Computed values

Crystal; Space group; System; Theory; Remark; net magnetization [μB/atom]
LuCo₄Au; F4̄3m, No. 216; -; HSE06 hybrid DFT; -; 1.06
VRu2Si; Fm-3m; at 7.5 GPa; WC; not the ground state; 0.21